DFT results

Calculations on a free-standing (011) slab of polar orthorhombic (Pca21) Hf0.5Zr0.5O2 with 4 cation layers (3 H2O adsorbed per side and 1 H⁺ moved to the negative side from the positive side for every 37 Å², alternately stacked Hf and Zr planes, polar direction parallel to c) with r²SCAN+rVV10 (remark: not checked against measurements) yield a mean Bader charge of H2O bound to no cations (at the polarization's negative face) of 0.00 e.